aqueous reaction Si(OSiH₃)₃-CH₃ + H2O (Si–C cleavage, low-k organosilicate cluster model), associative reaction in pure water with 3 more waters included explicitly | r2SCAN-D4/SMD//B3LYP-D4 (remark: this method missed its lab check; a structure keeps a stray imaginary mode) | Gibbs energy of the intermediate relative to the separated reactants (adduct, 25 °C) 90.1 kJ/mol